Calculated properties

Within HSE06@PBE, WSeTe (P63mc) is found to have a calculated E_g (direct) of 1.860 eV.

inverse spinel magnesium gallate (No. 74) (-2.4% strain applied along the [010] axis) was studied in PBE+D3(BJ) (remark: doubtful), where its directionally averaged hole effective mass (harmonic mean) equals 1.615 m₀.

cubic Al4MgO8Zn (No. 216) was studied in MACE-MPA-0 (machine-learned potential), where its formation energy equals -3.0 eV/atom.

tetragonal ordered GaP0.25As0.75 (No. 121) ((001)-plane biaxial strain: -3%) was studied in GGA-PBE, where its unit-cell edge length a equals 5.515 Å, its lattice parameter c equals 11.65 Å, its crystallographic density D_x equals 5.011 g cm⁻³, its avg. NN distance r_NN equals 2.404 Å, its shortest P–X distance (X in the first shell) equals 2.375 Å and its distance from P to its farthest first-shell neighbor equals 2.375 Å.

Within HSE06@PBE, monoclinic GeN4Si2 (No. 6) (+3% strain applied along the [010] axis) is found to have a calculated energy gap of 4.8 eV.

AgAsSe2 (R-3m) (at 1 GPa) was studied in PW91, where its electronic DOS in a window of about ±0.2 eV centered on the Fermi energy equals 0.115 states/eV per atom.

Within GGA-PBEsol, cubic AlBF4S (No. 216) (remark: doubtful) is found to have an electronic DOS in a window of about ±0.2 eV centered on the Fermi energy of 0.054 states/eV per atom.

Within GGA-PBEsol, tetragonal Hf3Nb2Se10 (No. 139) is found to have a cell volume per atom of 22 Å^3/atom.

Within SevenNet-0 (machine-learned potential), orthorhombic Ag2SnTe4Zn (No. 40) is found to have a transverse acoustic velocity v_T in polycrystalline form of 1.066 km s⁻¹ and a θ_D^el of 111.5 K.

Within HSE06@PBE, K2ClBr (R-3m) (+1% biaxial strain in the (0001) plane) is found to have a calculated energy gap of 5.7 eV.

Within GGA-PBEsol, Ru2GaBi (P21) is found to have a cell volume per atom of 16 Å^3/atom.

orthorhombic C3N3NbTa5 (No. 44) was studied in WC, where its electronic DOS in a window of about ±0.4 eV centered on the Fermi energy equals 0.325 states/eV per atom.

triclinic LiNa2Ni3O6 (No. 2) ((010)-plane biaxial strain: -1.5%) was studied in r²SCAN, where its electronic DOS in a window of about ±0.4 eV centered on the Fermi energy equals 0.171 states/eV per atom, its spin polarization near the Fermi level equals 99.81 % and its largest on-site spin moment equals 0.857 μ_B.

orthorhombic ordered Ge0.5Si0.5O2 (No. 65) was studied in revTPSS (remark: doubtful: it includes the strain energy of another functional's geometry), where its energy relative to the P-421m ordering equals 4.314 meV per atom.

monoclinic Cu5In3O4 (No. 8) ((010)-plane biaxial strain: -3%) was studied in GGA-PBEsol, where its cell volume per atom equals 15 Å^3/atom.

monoclinic CoCuNi2 (No. 10) was studied in LAK, where its calculated energy gap equals 0.0 eV.